DFT results

HfNb2N3 (space group P-3m1), at 5 GPa by GGA-PBEsol => volume per atom 10.6 Å^3/atom
CoVNb2O8 (space group Cmm2) by PBE+U => volume per atom 11.5 Å^3/atom